Computed values

AlCuGeTe4 (space group No. 82) by r2SCAN+rVV10 -> V/N 29.1 Å³/atom